Calculated properties

- YTiP2 (space group R-3m, rhombohedral): r²SCAN mean net atomic charge of Y from Bader analysis 1.76 e, mean net atomic charge of Ti from Bader analysis 1.59 e, mean net atomic charge of P from Bader analysis -1.67 e
- MnAsO4 (space group Cmmm): r2SCAN+U mean net atomic charge of Mn from Bader analysis 1.89 e, mean net atomic charge of As from Bader analysis 2.88 e, mean net atomic charge of O from Bader analysis -1.19 e
- KAg5Cl8 (space group P-1, triclinic): r2SCAN+rVV10 mean net atomic charge of K from Bader analysis 0.89 e, mean net atomic charge of Ag from Bader analysis 0.71 e, mean net atomic charge of Cl from Bader analysis -0.56 e
- Sm3IrO7 (space group Pm, monoclinic): r²SCAN mean net atomic charge of Sm from Bader analysis 2.21 e, mean net atomic charge of Ir from Bader analysis 2.05 e, mean net atomic charge of O from Bader analysis -1.24 e
- RbKTl2I8 (space group I-4, tetragonal): r2SCAN+rVV10 mean net atomic charge of Rb from Bader analysis 0.83 e, mean net atomic charge of K from Bader analysis 0.84 e, mean net atomic charge of Tl from Bader analysis 0.82 e, mean net atomic charge of I from Bader analysis -0.41 e
- Sc2Ni9Sn (space group P4/mmm): r²SCAN mean net atomic charge of Sc from Bader analysis 1.51 e, mean net atomic charge of Ni from Bader analysis -0.40 e, mean net atomic charge of Sn from Bader analysis 0.57 e
- C13H14O6 (space group P-1, triclinic): r2SCAN+rVV10 mean net atomic charge of C from Bader analysis 0.45 e, mean net atomic charge of H from Bader analysis 0.10 e, mean net atomic charge of O from Bader analysis -1.20 e
- SrPt2Al4 (space group Pnma, orthorhombic): r²SCAN mean net atomic charge of Sr from Bader analysis 1.26 e, mean net atomic charge of Pt from Bader analysis -3.58 e, mean net atomic charge of Al from Bader analysis 1.48 e
- V5B2Sb (space group I4/mcm, tetragonal): r²SCAN mean net atomic charge of V from Bader analysis 0.87 e, mean net atomic charge of B from Bader analysis -1.43 e, mean net atomic charge of Sb from Bader analysis -1.49 e
- FrCrVF6 (space group Imma, orthorhombic): r2SCAN+U mean net atomic charge of Fr from Bader analysis 0.96 e, mean net atomic charge of Cr from Bader analysis 2.03 e, mean net atomic charge of V from Bader analysis 1.69 e, mean net atomic charge of F from Bader analysis -0.78 e
- Co12Zn2P7 (space group P-6, hexagonal): r²SCAN mean net atomic charge of Co from Bader analysis 0.16 e, mean net atomic charge of Zn from Bader analysis 0.72 e, mean net atomic charge of P from Bader analysis -0.47 e
- CaPtBi (space group F-43m): r2SCAN+rVV10 mean net atomic charge of Ca from Bader analysis 1.39 e, mean net atomic charge of Pt from Bader analysis -1.33 e, mean net atomic charge of Bi from Bader analysis -0.06 e
- InNb(PO4)2(SO4) (space group Cc, monoclinic): r²SCAN mean net atomic charge of In from Bader analysis 2.19 e, mean net atomic charge of Nb from Bader analysis 3.00 e, mean net atomic charge of P from Bader analysis 3.91 e, mean net atomic charge of S from Bader analysis 4.15 e, mean net atomic charge of O from Bader analysis -1.43 e
- SrLaGa4 (space group P6/mmm): r²SCAN mean net atomic charge of Sr from Bader analysis 1.39 e, mean net atomic charge of La from Bader analysis 1.48 e, mean net atomic charge of Ga from Bader analysis -0.72 e
- Hf3Pt4Si4 (space group Immm, orthorhombic): r²SCAN mean net atomic charge of Hf from Bader analysis 1.71 e, mean net atomic charge of Pt from Bader analysis -1.55 e, mean net atomic charge of Si from Bader analysis 0.27 e
- AsTeS3 (space group P21/c): r2SCAN+rVV10 mean net atomic charge of As from Bader analysis 0.86 e, mean net atomic charge of Te from Bader analysis 0.97 e, mean net atomic charge of S from Bader analysis -0.61 e
- Sc6Ni5Ag (space group Cmmm, orthorhombic): r²SCAN mean net atomic charge of Sc from Bader analysis 1.49 e, mean net atomic charge of Ni from Bader analysis -1.51 e, mean net atomic charge of Ag from Bader analysis -1.40 e
- PtAuGe3 (space group C2/m, monoclinic): r²SCAN mean net atomic charge of Pt from Bader analysis -0.90 e, mean net atomic charge of Au from Bader analysis -0.54 e, mean net atomic charge of Ge from Bader analysis 0.48 e
- ErMoO4Br (space group P-1, triclinic): r²SCAN mean net atomic charge of Er from Bader analysis 2.25 e, mean net atomic charge of Mo from Bader analysis 2.78 e, mean net atomic charge of O from Bader analysis -1.08 e, mean net atomic charge of Br from Bader analysis -0.70 e
- Ti4TaRu (space group C2/m): r²SCAN mean net atomic charge of Ti from Bader analysis 0.86 e, mean net atomic charge of Ta from Bader analysis -0.95 e, mean net atomic charge of Ru from Bader analysis -2.48 e
- HfRhAl (space group Pnma, orthorhombic): r²SCAN mean net atomic charge of Hf from Bader analysis 1.57 e, mean net atomic charge of Rh from Bader analysis -2.97 e, mean net atomic charge of Al from Bader analysis 1.41 e
- Hf2CoIrAs2 (space group Pm, monoclinic): r²SCAN mean net atomic charge of Hf from Bader analysis 1.70 e, mean net atomic charge of Co from Bader analysis -0.72 e, mean net atomic charge of Ir from Bader analysis -1.36 e, mean net atomic charge of As from Bader analysis -0.66 e
- Fe6Zn2CN (space group C2/m, monoclinic): r²SCAN mean net atomic charge of Fe from Bader analysis 0.53 e, mean net atomic charge of Zn from Bader analysis -0.08 e, mean net atomic charge of C from Bader analysis -1.49 e, mean net atomic charge of N from Bader analysis -1.53 e
- SrRh4Sn6 (space group I-42m): r²SCAN mean net atomic charge of Sr from Bader analysis 1.37 e, mean net atomic charge of Rh from Bader analysis -0.87 e, mean net atomic charge of Sn from Bader analysis 0.35 e